GGA-PBEsol run on cupric oxide (P42/mmc), neutral copper vacancy, 32-atom cell finished: electronic density of states near the Fermi level (within about 0.4 eV) = 0.540 states/eV per atom
DFT-LDA run on WRuO4 (P-421m), F substituting for O (next to 2 Ru and 1 W), 1 in 16 finished: electronic density of states near the Fermi level (within about 0.4 eV) = 0.336 states/eV per atom
GGA-PBEsol run on Ti2SiGe (P2/m), under +1.5% of biaxial strain in the (001) plane (on the ordered crystal's own axes) finished: electronic density of states near the Fermi level (within about 0.4 eV) = 0.638 states/eV per atom
GGA-PBE run on TiInO3 (R3c) finished: electronic density of states near the Fermi level (within about 0.4 eV) = 0.494 states/eV per atom, spin polarisation near the Fermi level = 51.58 %, largest atomic spin magnetic moment = 0.418 μB